Calculated properties

| crystal | space group | functional | result |
|---|---|---|---|
| Li2CdZnF6 | R3 | r²SCAN | mean atoms-in-molecules (AIM) basin volume for Li 2.9 Å³; mean atoms-in-molecules (AIM) basin volume for Cd 14.2 Å³; mean atoms-in-molecules (AIM) basin volume for Zn 8.8 Å³; mean atoms-in-molecules (AIM) basin volume for F 13.5 Å³ |
| orthorhombic Zr2CeF11 | Ibam | r2SCAN+U | net magnetic moment μ 0.07 μB/atom |